Computed values

- MgCd2STe2 (space group Cm), Sb substituting for Te (next to 2 Cd and 2 Mg), 1 in 12: r2SCAN (remark: doubtful) substitution energy 2.18 eV
- ordered In₀.₅Ga₀.₅P₀.₂₅As₀.₇₅ (space group C2, #5), neutral As vacancy defect (site 1 of 2), supercell size: 32 atoms: r2SCAN average outward displacement of the defect's nearest neighbors -0.100 Å, largest displacement of a host atom 0.549 Å
- Ca₃InO (112̄0) surface (space group P6₃/mmc, #194), film thickness 6.8 Å: PBEsol WF 3.25 eV
- Mo₂Ni (101) surface (space group I4/mcm, #140), film thickness 5.5 Å: EAM (force field) surface energy 2.25 J m-2
- Ti₃CoZn₂ (space group P4/mmm, #123), Ni-on-Co substitution, on 1 of 4 sublattice sites: r2SCAN (remark: doubtful: the cells may be in different spin or electronic states, so their differences needn't come from the stated change) DOS within ~0.4 eV of EF 0.574 states/eV per atom, total spin moment per cell 6.675 μB
- La₅AuSn₂ (100) surface (space group Pbam, #55), film thickness 12.1 Å: WC (remark: doubtful: it includes the strain energy of another functional's geometry) surface energy 1.03 J m-2
- Mo5Pt4 (space group I4/mmm): r2SCAN+SOC (remark: doubtful: it includes the strain energy of another functional's geometry) enthalpy of formation -0.20 eV atom⁻¹
- CaMg₂Cu₂ (100) surface (space group I4/mmm, #139), film thickness 8.3 Å: OFR2 (remark: doubtful: it includes the strain energy of another functional's geometry) surface energy 0.89 J m-2